Computed values

orthorhombic Zr6IrN4 (Cmcm) / DFT-r2SCAN / DOS at E_F with SOC 0.37 per eV per atom / cohesive energy including spin-orbit coupling 6.99 eV per atom
AgScF4 (P21/c) / DFT-r2SCAN / VB1–VB2 splitting 0.20 eV
cubic Zr6Pt7Ga16 (Fm-3m) / DFT-r2SCAN / zirconium 4d density of states at the Fermi energy per eV per zirconium atom 0.57 / platinum 5d density of states at the Fermi energy per eV per platinum atom 0.17 / gallium 4s density of states at the Fermi energy per eV per gallium atom 0.046 / gallium 4p density of states at the Fermi energy per eV per gallium atom 0.17
tetragonal Mo4Rh5Zn (P4/mmm) / DFT-r2SCAN / calculated band gap 0.00 eV
orthorhombic C4H9FNO3P (P2_12_12_1) / r²SCAN+rVV10 / minimum H–N interatomic distance 1.03 Å / minimum C–H interatomic distance 1.09 Å / minimum C–F interatomic distance 1.42 Å / minimum C–O interatomic distance 1.44 Å / minimum P–O interatomic distance 1.50 Å
monoclinic TiNb3Mo (Cm) / DFT-r2SCAN / average Bader volume of Ti 11.6 Å^3 / average Bader volume of Nb 18.1 Å^3 / average Bader volume of Mo 20.3 Å^3
K2NiF4-type SrLaCoO4 (I4mm) / r²SCAN+U / band gap pressure coefficient -2.3 meV/GPa / calculated band gap volume deformation potential 0.37 eV / calculated direct-gap volume deformation potential a_V -2.92 eV / bulk modulus 162 GPa
K3HgZn2F9 (P-3m1) / r²SCAN shifted to the HSE06 gap / index of refraction at 589 nm for light polarized perpendicular to the c-axis 1.53 / real part of the refractive index for E ∥ c at 589 nm 1.54
orthorhombic CaAgScSe3 (Cmcm) / r²SCAN shifted to the HSE06 gap / refractive index along the a axis at 589 nm 3.19 / index of refraction for b-polarized light (589 nm) 3.11 / real part of the refractive index for E ∥ c at 589 nm 3.15
Pr3Tl5 (Cmcm) / DFT-r2SCAN / enthalpy of formation -0.51 eV per atom
monoclinic C15H15NO (P2_1) / DFT-HSE06 / calculated min. direct gap 5.37 eV / calculated E_gap with SO coupling 5.27 eV
orthorhombic Mg2FeIrGe2 (Ibam) / DFT-r2SCAN / electric field gradient V_zz at Ge -7.29 ×10²¹ V/m² / electric field gradient asymmetry η at the germanium nucleus 0.11 / Ge quadrupolar coupling constant C_Q (absolute value) 34.5 MHz / highest Ge NQR frequency 5.75 MHz
In3Se (R-3m) / r²SCAN+rVV10 / bare Drude plasma energy 5.85 eV / smallest principal Drude plasma energy ħω_p 5.77 eV / lowest plasmon energy ħω_pl 12.66 eV / Q_LSP (−ε′/ε″) at 633 nm 0.36 / solar-weighted absorptance of an optically thick sample 33 % / daylight transmittance of a 10 nm film 16 %
rhombohedral Tc2O3F3 (R-3) / DFT-r2SCAN / average Bader volume of Tc 10.4 Å^3 / average Bader volume of O 14.2 Å^3 / average Bader volume of F 14.0 Å^3
orthorhombic Ho(TeO3)Cl (Pnma) / DFT-r2SCAN / bulk-to-shear modulus ratio 2.13 / longitudinal elastic wave velocity (v_l) 3.69 km/s / transverse sound velocity 1.98 km/s / average sound speed v_avg 2.21 km/s / Debye temperature (Θ_D) 246 K / minimum lattice contribution to the thermal conductivity 0.59 W/mK
Sr2Pd4Ge3P (P-4m2) / DFT-r2SCAN / absorption cross section per unit volume of a small sphere in water from 400 to 700 nm 34 μm²/μm³ / absorption cross section per unit volume of a small sphere in water from 700 to 1350 nm 4.3 μm²/μm³
orthorhombic CrPd4Au3 (Pmma) / DFT-r2SCAN / volume per atom 15.9 A^3/atom
orthorhombic Ca2Ru2Ga (Immm) / DFT-r2SCAN / product of resistivity and electron mean free path along the least favourable axis 63.2 ×10⁻¹⁶ Ω m²
hexagonal CaGaAl (P-6m2) / DFT-r2SCAN / Ga quadrupolar coupling constant C_Q (absolute value) 37.0 MHz / highest Ga NQR frequency 18.5 MHz / electric field gradient V_zz at Al 2.35 ×10²¹ V/m² / electric field gradient asymmetry η at the aluminum nucleus 0.00 / Al quadrupolar coupling constant C_Q (absolute value) 8.34 MHz / highest Al NQR frequency 2.50 MHz
tetragonal Sr2AuSn (P4/mmm) / DFT-r2SCAN / electric field gradient V_zz at Sr -3.84 ×10²¹ V/m² / electric field gradient asymmetry η at the strontium nucleus 0.61 / Sr quadrupolar coupling constant C_Q (absolute value) 28.3 MHz / highest Sr NQR frequency 4.58 MHz / electric field gradient V_zz at Sn 20.6 ×10²¹ V/m² / electric field gradient asymmetry η at the tin nucleus 0.00
triclinic La4CuMn3O12 (P-1) / r²SCAN+U / site-resolved magnetic moment (Cu) -0.65 μ_B
tetragonal HfTiRh (P4/nmm) / DFT-r2SCAN / bare Drude plasma energy 3.75 eV / smallest principal Drude plasma energy ħω_p 3.06 eV / lowest plasmon energy ħω_pl 9.74 eV / solar-weighted absorptance of an optically thick sample 41 % / daylight transmittance of a 10 nm film 19 % / width of the hyperbolic region 0.00 eV
orthorhombic SiNCl (Pca2_1) / r²SCAN+rVV10 / energy above hull (E_hull) 0.0 meV/atom / cohesive energy (E_coh) 5.06 eV per atom / density ρ 2.47 g/cc
BiSbCl6 (P1) / r²SCAN+rVV10 / volume per atom 29.7 A^3/atom
CaZnP2O7 (P21/c) / DFT-r2SCAN / mean Bader charge on calcium atoms 1.70 e / mean Bader charge on zinc atoms 1.43 e / mean Bader charge on phosphorus atoms 3.88 e / mean Bader charge on oxygen atoms -1.55 e
orthorhombic CaSn5 (Immm) / DFT-r2SCAN / absorption cross section per unit volume of a small sphere in water from 400 to 700 nm 9.9 μm²/μm³ / absorption cross section per unit volume of a small sphere in water from 700 to 1350 nm 2.2 μm²/μm³
Tl3La3US8 (R-3m) / r²SCAN+rVV10 / minimum U–S interatomic distance 2.73 Å / minimum La–S interatomic distance 2.88 Å / minimum Tl–S interatomic distance 3.25 Å
monoclinic Cu2(PO4)F (C2/c) / DFT-r2SCAN / bulk-to-shear modulus ratio 2.38 / longitudinal elastic wave velocity (v_l) 6.66 km/s / transverse sound velocity 3.45 km/s / average sound speed v_avg 3.87 km/s / Debye temperature (Θ_D) 521 K / minimum lattice contribution to the thermal conductivity 1.5 W/mK
orthorhombic Sc6PtZn5 (Cmmm) / DFT-r2SCAN / enthalpy of formation -0.58 eV per atom
hexagonal NdPdSn (P-62m) / DFT-r2SCAN / electronic DOS at the Fermi energy 0.32 per eV per atom
tetragonal Y5GaAl4 (P4/mmm) / DFT-r2SCAN / spectral reflectance R(λ) at 450 nm 60 % / spectral reflectance R(λ) at 550 nm 63 % / spectral reflectance R(λ) at 633 nm 62 % / spectral reflectance R(λ) at 650 nm 62 %
BiCr(SeO3)3 (P212121) / r²SCAN+U / mean Bader charge on bismuth atoms 2.09 e / mean Bader charge on chromium atoms 1.94 e / mean Bader charge on selenium atoms 2.10 e / mean Bader charge on oxygen atoms -1.15 e